First-principles data

formula	system	functional	remark	QCC C_Q for Zn-67 [MHz]
amorphous gallium-zinc oxide (1:5 Ga:Zn)	Zn atom (bonded to 4 O; 3.46 Å from the defect) at an O vacancy (charge +2; the missing O was bonded to 1 Ga and 3 Zn; nearest metals Zn at 2.3 Å, Zn at 2.4 Å, Zn at 2.5 Å, Ga at 3.1 Å and Zn at 3.4 Å)	HSE06 on r2SCAN geometries	such values missed their lab check; a learned potential made the glass; includes a lasting rearrangement of the glass	33.7
amorphous gallium-zinc oxide (1:2 Ga:Zn)	Zn atom (bonded to 4 O; 3.60 Å from the defect) at interstitial H (charge +1; as a hydroxyl; nearest metals Zn at 2.4 Å, Ga at 2.4 Å, Zn at 2.5 Å, Zn at 2.7 Å and Ga at 2.9 Å)	HSE06 on r2SCAN geometries	such values missed their lab check; a learned potential made the glass	25.0